DFT results

Formula	Symmetry	Case	Functional	Band gap of the bands used, in HSE06, negative for an overlap [eV]
BiSc3S6	P21/m	temperature: 900, bands: hse06, doping: 19	r²SCAN's bands fitted to HSE06's (without spin-orbit coupling)	2.42